Calculated properties

According to DFT-HSE06, a thin (100)-oriented layer of As2HfNi (about 10 Å thick (on the ordered crystal's own axes), with Bi for the outermost As) has a work function of 3.97 eV.
At the HISS level, a thin (111)-oriented layer of ordered W0.5Mo0.5 (about 7 Å thick, with Ta for the outermost W) shows a work function of 3.65 eV.
According to BEEF-vdW, monoclinic BaLa5Sb6 (010) [C2/m] (20.8 Å film) (remark: doubtful: the cells may differ in a second way, such as a distortion that only some of them made, so their differences needn't come from the stated change) has a work function of 3.74 eV.
According to DFT-PBEsol, tetragonal ordered In0.6Ga0.4Te (110) [I4/mmm] (6.1 Å film) has a work function of 4.42 eV.
At the r2SCAN+SOC level, trigonal AlCNNb (11-20) [P3m1] (9.7 Å film) shows a work function of 3.64 eV.
According to r2SCAN+SOC, the (100) surface of VIr5 [Cmmm] (7.6 Å film) has a work function of 5.25 eV.
At the DFT-PBEsol level, monoclinic Mn2S4Ti (010) [Cm] (6.4 Å film) shows a work function of 5.01 eV.
At the DFT-r2SCAN level, tetragonal B2Ta3 (101) [P4/mbm] (4.3 Å film) shows a work function of 3.83 eV.
At the DFT-HSE06 level, orthorhombic AlB2CoMn (010) [Amm2] (8.7 Å film) shows a work function of 4.91 eV.
According to r2SCAN+D3(BJ), monoclinic BiIrO4 (001) [P21/c] (11.0 Å film) has a work function of 5.29 eV.
According to DFT-PBEsol, the (110) surface of TaFeRhZn [F-43m] (8.5 Å film) has a work function of 4.74 eV.
According to DFT-r2SCAN, a neutral Te-on-Sb antisite (next to 2 Se and 4 Te) in a sheet of Sb2SeTe2 (20-atom cell) has a work function of 4.64 eV.
At the MS-PBEl level, tetragonal RuV8 (110) [I4/mmm] (12.6 Å film) shows a work function of 4.74 eV.
According to MGGAC, the (001) surface of NiAl12 [Im-3] (3.7 Å film) has a work function of 4.06 eV.
According to DFT-PBEsol, hexagonal GaNiV (11-20) [P-6m2] (4.1 Å film) has a work function of 4.76 eV.
At the optB88-vdW level, a (110) film of Rh8Pt (about 11 Å thick ({100} on the underlying cubic axes)) shows a work function of 5.48 eV.
According to DFT-r2SCAN, tetragonal Mn5Nb4Zr (101) [P4/mmm] (11.9 Å film) has a work function of 3.85 eV.
At the SCAN+rVV10 level, cubic PuRh3 (111) [Pm-3m] (11.4 Å film) shows a work function of 4.04 eV.
According to r2SCAN+D3(BJ)-ATM, an atomically thin sheet of monoclinic MoS3SeV [Pm] (2 layers) (remark: doubtful) has a work function of 5.77 eV.
According to DFT-HSE06, tetragonal GdOs2Si2 (100) [I4/mmm] (8.3 Å film) has a work function of 4.54 eV.
At the DFT-r2SCAN level, tetragonal Nb6PtW (100) [I4/mmm] (6.9 Å film) shows a work function of 4.40 eV.
According to BEEF-vdW, a thin (100)-oriented layer of VW (about 8 Å thick, with Ta for the outermost V) has a work function of 4.29 eV.
According to r2SCAN+SOC, the (001) surface of Zr6Zn5In [Immm] (13.1 Å film) has a work function of 3.96 eV.
At the DFT-HSE06 level, the (10-10) surface of MgAu2AgAl2 [P-3m1] (11.6 Å film) shows a work function of 4.76 eV.